crystal	space group	case	theory	result
rhombohedral Ta₅Ga₂C₃	R-3m	Cl incorporated on the C sublattice (site 2 of 2), dopant: Cl, 16.7%	vdW-DF2	density of states within about 0.4 eV of the Fermi energy 0.379 states/eV per atom
cubic TiVWMn	F-43m	-	hybrid DFT (HSE06)	density of states within about 0.4 eV of the Fermi energy 0.951 states/eV per atom
cubic RhAg₇	Fm-3m	neutral vacancy on the Rh sublattice, 32 atoms per supercell	HISS	density of states within about 0.4 eV of the Fermi energy 0.274 states/eV per atom
rhombohedral Ca₂Rh₃Al	R-3m	neutral Al antisite on the Ca site, 24 atoms per supercell	DFT (r2SCAN)	density of states within about 0.4 eV of the Fermi energy 0.579 states/eV per atom
rhombohedral Y₈PtGe₃Te₄	R-3m	Lu incorporated on the Y sublattice (next to 3 Ge and 3 Te), site fraction 1/16	DFT (r2SCAN)	density of states within about 0.4 eV of the Fermi energy 0.408 states/eV per atom
tetragonal V₆MoRu	P4/mmm	Ta incorporated on the vanadium sublattice (site 1 of 3), site fraction 1/24	DFT (r2SCAN)	density of states within about 0.4 eV of the Fermi energy 1.022 states/eV per atom
cubic YAu₅	F-43m	-	DFT (r2SCAN)	density of states within about 0.4 eV of the Fermi energy 0.470 states/eV per atom
tetragonal AuCu₂Zn	P4/mmm	neutral vacancy on the Cu sublattice, 32 atoms per supercell	DFT (PBEsol)	density of states within about 0.4 eV of the Fermi energy 0.302 states/eV per atom
hexagonal Ti₄C₂SbP	P-6m2	-	r²SCAN+SOC	density of states within about 0.4 eV of the Fermi energy 0.482 states/eV per atom
hexagonal Zr₆FeSb₂	P-62m	-	DFT (PBEsol)	density of states within about 0.4 eV of the Fermi energy 0.948 states/eV per atom
trigonal Pd₆SnTe₂	P31m	Se incorporated on the Te sublattice, site fraction 1/12	DFT (r2SCAN)	density of states within about 0.4 eV of the Fermi energy 0.417 states/eV per atom
orthorhombic NbWNi₂Ge₂	Pmn2₁	-	WC	density of states within about 0.4 eV of the Fermi energy 0.513 states/eV per atom
trigonal MoP	P3m1	-	SOGGA	density of states within about 0.4 eV of the Fermi energy 0.415 states/eV per atom
cubic Pt₆CuSb	Fm-3m	-	DFT (r2SCAN)	density of states within about 0.4 eV of the Fermi energy 0.696 states/eV per atom
trigonal Ta₂CrSe₄Te₂	P3m1	Cl incorporated on the Se sublattice (site 4 of 4), dopant: Cl, 6.25%	r²SCAN+rVV10	density of states within about 0.4 eV of the Fermi energy 0.463 states/eV per atom; spin polarisation of the electronic states near the Fermi level 3.60 %; highest spin magnetic moment among all atomic sites 2.987 μB
hexagonal Sr₄Pd₅Zn₃	P-6m2	-	r²SCAN+SOC	density of states within about 0.4 eV of the Fermi energy 0.366 states/eV per atom